With binary-encounter-Bethe (BEB) theory on Hartree-Fock orbitals with an ωB97M-V threshold, we obtain for gaseous SiN (name: silicon mononitride) (remark: not checked against measurements) a total electron impact ionisation cross-section at 100 eV of 4.58 Å², a total electron impact ionisation cross-section at 200 eV of 3.52 Å², a total electron impact ionisation cross-section at 500 eV of 2.01 Å² and a total electron impact ionisation cross-section at 1000 eV of 1.21 Å².
With binary-encounter-Bethe (BEB) theory on Hartree-Fock orbitals with an ωB97M-V threshold, we obtain for gaseous CH2(SiCl3)2 (name: bis(trichlorosilyl)methane) (remark: not checked against measurements) a total electron impact ionisation cross-section at 100 eV of 23.6 Å², a total electron impact ionisation cross-section at 200 eV of 18.4 Å², a total electron impact ionisation cross-section at 500 eV of 10.6 Å² and a total electron impact ionisation cross-section at 1000 eV of 6.35 Å².
With binary-encounter-Bethe (BEB) theory on Hartree-Fock orbitals with an ωB97M-V threshold, we obtain for gaseous GaH3(OH2) (name: aquatrihydridogallium) (remark: not checked against measurements) a total electron impact ionisation cross-section at 100 eV of 6.58 Å², a total electron impact ionisation cross-section at 200 eV of 5.37 Å², a total electron impact ionisation cross-section at 500 eV of 3.36 Å² and a total electron impact ionisation cross-section at 1000 eV of 2.13 Å².
With binary-encounter-Bethe (BEB) theory on Hartree-Fock orbitals with an ωB97M-V threshold, we obtain for gaseous AlCl(OH)2 (name: chlorodihydroxoaluminium) (remark: not checked against measurements) a total electron impact ionisation cross-section at 100 eV of 8.59 Å², a total electron impact ionisation cross-section at 200 eV of 7.02 Å², a total electron impact ionisation cross-section at 500 eV of 4.22 Å² and a total electron impact ionisation cross-section at 1000 eV of 2.58 Å².
With binary-encounter-Bethe (BEB) theory on Hartree-Fock orbitals with an ωB97M-V threshold, we obtain for gaseous SnCl3(OAc) (name: (acetato)trichlorotin) (remark: not checked against measurements) a total electron impact ionisation cross-section at 100 eV of 17.8 Å², a total electron impact ionisation cross-section at 200 eV of 14.3 Å², a total electron impact ionisation cross-section at 500 eV of 8.45 Å² and a total electron impact ionisation cross-section at 1000 eV of 5.14 Å².
With binary-encounter-Bethe (BEB) theory on Hartree-Fock orbitals with an ωB97M-V threshold, we obtain for gaseous CHBr3 (name: tribromomethane) (remark: not checked against measurements) a total electron impact ionisation cross-section at 100 eV of 12.8 Å², a total electron impact ionisation cross-section at 200 eV of 9.69 Å², a total electron impact ionisation cross-section at 500 eV of 5.47 Å² and a total electron impact ionisation cross-section at 1000 eV of 3.26 Å².
With binary-encounter-Bethe (BEB) theory on Hartree-Fock orbitals with an ωB97M-V threshold, we obtain for gaseous PtCl(CO) (name: carbonylchloroplatinum) (remark: not checked against measurements; Hartree-Fock's electronic state may differ from DFT's) a total electron impact ionisation cross-section at 100 eV of 11.1 Å², a total electron impact ionisation cross-section at 200 eV of 9.09 Å², a total electron impact ionisation cross-section at 500 eV of 5.49 Å² and a total electron impact ionisation cross-section at 1000 eV of 3.37 Å².
Calculations on gaseous RuOCl4 (name: tetrachlorooxoruthenium) with binary-encounter-Bethe (BEB) theory on Hartree-Fock orbitals with an ωB97M-V threshold (remark: not checked against measurements; Hartree-Fock's electronic state may differ from DFT's) yield a total electron impact ionisation cross-section at 100 eV of 16.2 Å², a total electron impact ionisation cross-section at 200 eV of 13.1 Å², a total electron impact ionisation cross-section at 500 eV of 7.76 Å² and a total electron impact ionisation cross-section at 1000 eV of 4.73 Å².
Calculations on gaseous TiF4(AsH3) (name: (arsine)tetrafluorotitanium) with binary-encounter-Bethe (BEB) theory on Hartree-Fock orbitals with an ωB97M-V threshold (remark: not checked against measurements; Hartree-Fock's electronic state may differ from DFT's) yield a total electron impact ionisation cross-section at 100 eV of 10.5 Å², a total electron impact ionisation cross-section at 200 eV of 9.21 Å², a total electron impact ionisation cross-section at 500 eV of 5.91 Å² and a total electron impact ionisation cross-section at 1000 eV of 3.73 Å².
With binary-encounter-Bethe (BEB) theory on Hartree-Fock orbitals with an ωB97M-V threshold, we obtain for gaseous OSiMe3 (name: trimethylsiloxyl radical) (remark: not checked against measurements) a total electron impact ionisation cross-section at 100 eV of 12.3 Å², a total electron impact ionisation cross-section at 200 eV of 9.80 Å², a total electron impact ionisation cross-section at 500 eV of 5.77 Å² and a total electron impact ionisation cross-section at 1000 eV of 3.50 Å².
With binary-encounter-Bethe (BEB) theory on Hartree-Fock orbitals with an ωB97M-V threshold, we obtain for gaseous AlMe2(OCH2CF3) (name: dimethyl(2,2,2-trifluoroethoxo)aluminium) (remark: not checked against measurements) a total electron impact ionisation cross-section at 100 eV of 15.8 Å², a total electron impact ionisation cross-section at 200 eV of 13.3 Å², a total electron impact ionisation cross-section at 500 eV of 8.23 Å² and a total electron impact ionisation cross-section at 1000 eV of 5.11 Å².
With binary-encounter-Bethe (BEB) theory on Hartree-Fock orbitals with an ωB97M-V threshold, we obtain for gaseous [InH3]2 (name: indium trihydride dimer) (remark: not checked against measurements) a total electron impact ionisation cross-section at 100 eV of 9.81 Å², a total electron impact ionisation cross-section at 200 eV of 8.01 Å², a total electron impact ionisation cross-section at 500 eV of 4.96 Å² and a total electron impact ionisation cross-section at 1000 eV of 3.10 Å².